Crystal, Symmetry, Method, Calculated band-gap energy [eV]
C14H15ClN2, P21, DFT-HSE06, 4.31